ZB indium phosphide, N<sub>P</sub>–V<sub>P</sub> center, Cs geometry, charge q = +3; r²SCAN; shortest N–In bond length at the defect (64-site supercell, single k-point): 2.158 Å; net spin magnetic moment: 0 μ_B